interstitially incorporated Cu in amorphous Si₄O₅N₂ (ground-state site in each structural model, averaged over models) was studied in DD-PBE0 on r2SCAN geometries (remark: not checked against measurements; a learned potential made the glass; a charge between them is left out, as it didn't stay on the guest), where its transition level above valence band (+1/-1) equals 4.46 eV. the gas-phase reaction CH3NHCH2CH2N(CH3)CH3 → CH3N(CH3)CHCH2 + CH3NH2 was studied in PBE0-D3(BJ) (remark: not checked against measurements), where its reaction enthalpy at 298 K equals 45.9 kJ/mol and its reaction entropy at 298 K and 1 bar equals 176 J/(mol K). Cobalt diffusion by exchange with a vacancy in molybdenum phosphide [P-6m2] (on the P sublattice, in a pair with one P vacancy) was studied in HSE06 on r2SCAN geometries, where its magnetic moment of Co (in the lowest state) equals 2.04 μB. C₂H₆ on the mixed cobalt/silicon-terminated CoSi (100) surface was studied in r2SCAN+rVV10//rev-vdW-DF2 (remark: the same calculation in rev-vdW-DF2 missed its lab check; the slab's lower magnetic state isn't used), where its adsorption energy (negative if bound) equals -0.45 eV and its formation energy (against CH4(g) and H2(g)) equals 0.35 eV. the complexation reaction [Si(OH)₄] + C₂H₄O₃ ⇌ [Si(C₂H₂O₃)(OH)₂(H₂O)] + H₂O in aqueous medium (ligand, in any protonation state: glycolate) was studied in ωB97M-V/SMD//B3LYP-D4 with 12 explicit outer waters (remark: not checked against measurements, and ωB97M-V/SMD's mean absolute error on binding constants is 1.8 log units), where its log10 of the equilibrium constant at 25 °C equals -0.1 and its standard Gibbs energy of reaction at 25 °C equals 0.8 kJ/mol. the first transition state in the aqueous cleavage of the Si-O bond of SiF2-O in the ring SiF2O(SiH2O)4 (a cluster model of SiO2) by acid hydrolysis with H3O⁺ (3 further explicit waters, etchant at 1 mol/L, associative path; at this point: Si-O forms) was studied in ωB97M-V/SMD//B3LYP-D4, where its Si-O Wiberg bond order (bond to the leaving group) equals 0.70, its intrinsic atomic orbital charge on the central Si equals 2.02 e, its intrinsic atomic orbital charge on the leaving O equals -1.00 e and its Si-O Wiberg bond order (forming bond) equals 0.19. The Se_{Si}–Hᵢ complex in silicon-I (total spin moment of 0 μB in the +1 charge state and 1 μB in the 0 charge state) was studied in DD-r2SCAN + one-dimensional multiphonon theory with HSE06 coupling (remark: depends on the cell's size; from an extrapolated curve; near or past the s-wave limit, so it only shows fast capture; such values missed their lab check badly, and real capture can be far faster), where its direct multiphonon capture cross-section at 300 K (electron capture at charge +1) equals 1.5e-13 cm². Within RPBE on rescaled rev-vdW-DF2 geometries, In substituting for one Pd atom in the first layer of the Pd(100) surface (remark: the same calculation in rev-vdW-DF2 missed its lab check on pure metals) is found to have a substitution energy (In taken from gaseous InH3 minus 3/2 H2, Pd returned to solid Pd) of -3.69 eV and a segregation energy (from the like site 3.9 Å deep, negative if this site is favored) of -0.12 eV.